First-principles data

At the r2SCAN on HSE06 geometries level, the (Mg(In) + V(P)) complex in InP (charge +1, spin 1/2, about C3v symmetry, nucleus: P with 4 In at 2.55 to 2.56 Å, 6.29 Å from the atom with the most spin, mean of 3 alike) (remark: this charge is never the stable one; the isotropic part lacks core polarization) shows an isotropic hfcc a(³¹P) of 13.1 MHz and a b(³¹P) (A∥ = a + 2b) of 3.12 MHz.